First-principles data

| formula | space group | system | functional | remark | result |
|---|---|---|---|---|---|
| Ni5As | C2/m | - | DFT-r2SCAN | - | formation enthalpy -0.06 eV per atom |
| rhombohedral Ga₇PAs₆ | #160 | neutral P-on-As antisite (P_{As}) (site 4 of 6), 42-atom cell | DFT-r2SCAN | - | average outward breathing displacement of the defect's nearest neighbours -0.063 Å; maximum host-atom displacement 0.067 Å |
| monoclinic AlGa₅InSb₇ | #8 | neutral native Al interstitial (Alᵢ), 42-atom cell | DFT-HSE06 | - | calculated largest eigenvalue gap in the neighborhood of the Fermi level 0.694 eV; calculated energy gap between occupied and unoccupied states 0.000 eV |
| KMnF4 | P21/c | (010) surface, 11.5 Å film | BEEF-vdW | - | electron affinity (EA) 4.36 eV |
| hexagonal Y₅Ge₃ | #193 | - | DFT-HSE06 | - | density of states within about 0.4 eV of the Fermi energy 0.395 states/eV per atom |
| hexagonal Al₃Ag₂La | #191 | - | DFT-r2SCAN | - | density of states within about 0.4 eV of the Fermi energy 0.299 states/eV per atom |
| monoclinic BiTe₂ | #12 | neutral Bi vacancy (V_{Bi}) (site 1 of 2), 36-atom cell, Te-rich | r2SCAN+D3(BJ) | doubtful | energy of formation 1.30 eV |
| cubic RuMg₂H₆(111) slab | #225 | 11.4 Å film | DFT-HSE06 | - | calculated lowest direct band-gap energy E_dir 4.509 eV |
| Ti2Pd2Sn | R-3m | (10-11) surface, 3.7 Å film | DFT-PBEsol | - | surface energy 1.83 J/m² |
| Heusler TiPd2Al | Fm-3m | (110) surface, 6.6 Å film | HISS | - | calculated band gap 0.00 eV |
| monoclinic Cr₂FeSe₄(010) slab | #12 | 7.2 Å film | DFT-HSE06 | doubtful | calculated band gap 0.34 eV |
| tetragonal AuVNb₂(110) slab | #123 | 4.6 Å film | HISS | - | calculated band gap 0.00 eV |
| tetragonal AlFeMn(110) slab | #129 | 7.9 Å film | DFT-r2SCAN | doubtful: the cell isn't fully relaxed | density of states within about 0.2 eV of the Fermi energy 0.529 states/eV per atom; spin polarization near the Fermi level -29.08 %; largest on-site spin moment 3.780 μB |
| RaCd2P2 | P-3m1 | - | DFT-PBEsol | - | minimum optical phonon frequency ω_min at the Γ point (imaginary modes negative) 65.51 cm-1 |
| orthorhombic Au₃Zr(100) slab | #59 | 12.0 Å film | HISS+SOC | - | work function φ 4.83 eV |
| monoclinic MnZnY₂O₆ | #12 | neutral Zn vacancy (V_{Zn}), 40-atom cell | PBEsol+DMFT | - | largest screened d-shell local moment in the paramagnetic phase 2.853 μB; max. instantaneous d moment 3.099 μB |
| rhombohedral Al₃GaAs₂Sb₂ | #160 | neutral Sb-on-As antisite (Sb_{As}) (next to 4 Al), 32-atom cell, from the pure elements | DFT-r2SCAN | - | energy of formation 0.68 eV |
| cubic CoRuTaMg | #216 | Ir replacing Co (Ir_{Co}), 1 in 8 | HISS | - | density of states within about 0.4 eV of the Fermi energy 0.047 states/eV per atom |
| cubic AlAuZr | #216 | - | DFT-r2SCAN | - | electron effective mass 0.41 m_0 |
| monoclinic PtRh₄Ru₅ | #6 | - | DFT-HSE06 | - | density of states within about 0.4 eV of the Fermi energy 0.900 states/eV per atom |
| trigonal In₂AuNi(101̄0) slab | #164 | 3.6 Å film | DFT-r2SCAN | - | average nearest-neighbor distance 2.580 Å; film thickness measured between the outermost atomic centers 2.019 Å; minimum atomic pair distance r_min 2.572 Å |
| rhombohedral Sc₄Ba₃O₉ | #166 | - | DFT-PBEsol | - | K_0 130 GPa |
| tetragonal CuAu₈ | #139 | - | MACE-MPA-0 (machine-learned potential) | - | K_0 135 GPa |
| cubic InCuRhNb | #216 | Hf replacing Nb (Hf_{Nb}), 1 in 8 | AM05 | doubtful: it includes the strain energy of another functional's geometry | ΔE_sub -0.86 eV |